First-principles data

NbFe4Si2 [P42/mnm]; r2SCAN; atomic volume: 13 A^3/atom
C15 Fe2Np [Fd-3m, cubic]; r2SCAN; PDOS(EF) of neptunium 6d orbitals per eV per atom of Np: 0.40; PDOS(EF) of neptunium 5f orbitals per eV per atom of Np: 1.80; PDOS(EF) of iron 3d orbitals per eV per atom of Fe: 0.82
hexagonal Rh6Si4Zr [P-6m2, hexagonal]; r2SCAN; absorption cross section per unit volume of a small sphere in water from 400 to 700 nm: 13 μm²/μm³; absorption cross section per unit volume of a small sphere in water from 700 to 1350 nm: 4.6 μm²/μm³
Zn2BeCl6 [C2/c]; r²SCAN+rVV10; atomic volume: 24 A^3/atom
tetragonal FSn3Sr5 [I4/mcm, tetragonal]; r2SCAN; net magnetic moment μ: 0.1 μ_B/atom
monoclinic Ca5O6Sr [C2/m, monoclinic]; r2SCAN; E_f: -3.2 eV per atom
triclinic F6HgK [P-1, triclinic]; r2SCAN; mh* at 7° from [01−1]: 1.6 m_0; mh* at 7° from [011]: 13 m_0
orthorhombic RhS4Y6 [Cmcm, orthorhombic]; r2SCAN (remark: metallic, and in good metals electrons carry most of the heat); Pugh ratio (K/G): 1.91; vl: 5.32 km/s; transverse acoustic velocity: 2.96 km/s; average acoustic velocity: 3.29 km/s; Debye temperature: 346 K; theoretical minimum κL: 0.78 W m⁻¹ K⁻¹
monoclinic EuI2O6 [C2/c, monoclinic]; r2SCAN; net magnetic moment μ: 0.0 μ_B/atom
Mo2Si [I4/mcm]; r2SCAN; plasma frequency: 4.65 eV; Fermi-surface rms average of vF: 4.13 ×10⁵ m/s; ρ0λ product: 10.3 ×10⁻¹⁶ Ω m²; ωp,min: 3.90 eV; maximum plasma frequency: 5.86 eV; electrical resistivity times electron mean free path (ρ·λ) for transport along the best axis: 6.63 ×10⁻¹⁶ Ω m²
orthorhombic AlNb2Zr [Cmcm, orthorhombic]; r2SCAN; CIE L*: 79; color coordinate a*: 2; b*: 5; C* (CIELAB color): 5
monoclinic Ca3Ir4Mg7 [C2/m, monoclinic], Ir-193 Mossbauer data; r2SCAN; average Mössbauer isomer shift (IS) referenced to iridium metal: 1.50 mm/s